First-principles data

Task: estimate the HISS result for defect complex of an oxygen vacancy and an added nitrogen atom near the a-SiO₂/a-InGaZnO₄ heterointerface (0.3 Å into the amorphous SiO2 from interface 1) (remark: one site in one model; shallow levels aren't counted; the passivant doesn't stay bonded at the defect; a nearby site is lower; a lower state of another sort isn't counted; includes a wider rearrangement of the stack; its depth differs with its charge).
Answer: equilibrium charge state for EF = E_VBM of a-InGaZnO₄ 4 e and defect charge state with the Fermi level at the conduction band edge of amorphous InGaZnO₄ -1 e